DFT results

Ba₂SrMnS₄O₂ in I4/mmm, no. 139; r2SCAN meta-GGA (remark: doubtful: it includes the strain energy of another functional's geometry); excess enthalpy over a mechanical mixture of Fm3̄m Ba₂SrMnO₆ and Fm3̄m Ba₂SrMnS₆ 36.46 meV per atom